According to DFT-LDA, Mn₃SnGe₂ (manganese tin germanide) [P6/mmm, hexagonal] has a net spin moment of 0.86 μB/atom.
According to GFN1-xTB (tight binding), In₂Ga₃N₅ (indium gallium nitride) [R3m, rhombohedral] (uniaxially strained by +0.5% along [11-20]) has a strain energy of 0.121 meV per atom and a stress along the uniaxial loading direction (positive for tension) of 0.553 GPa.
At the SCAN level, intermetallic AgCu₄NiAl₂ [Pm, monoclinic] shows a D(E) averaged from about 0.2 eV below to about 0.2 eV above EF of 0.338 states/eV per atom.
At the r2SCAN+D3(BJ) level, AuCN [P6mm] shows a V/N of 16.4 Å³ per atom.
At the DFT (r2SCAN) level, intermetallic Y₂ScHf₃Ir₆ [Immm, orthorhombic] shows a cell length a of 4.535 angstrom, a unit-cell parameter b of 7.000 angstrom, a lattice parameter c of 13.62 angstrom, a D_calc of 14.68 g/cm³ and a mean nearest-neighbour distance of 2.814 angstrom.
At the DFT (PBEsol) level, Al₃NiLuLa₂Ge₂ [Amm2, orthorhombic] (+3% uniaxial deformation along [010], cell otherwise fixed) shows a D(E) averaged from about 0.2 eV below to about 0.2 eV above EF of 0.496 states/eV per atom, a strain energy of 5.154 meV per atom and a stress along the uniaxial loading direction (positive for tension) of 2.688 GPa.
According to OFR2, intermetallic Zr₇Mo [I4/mmm, tetragonal] has a computed electronic band gap of 0.00 eV.
According to PET-OMat-S (machine-learned potential), intermetallic Pt₈Ni [I4/mmm, tetragonal] has a formation energy of -0.03 eV per atom.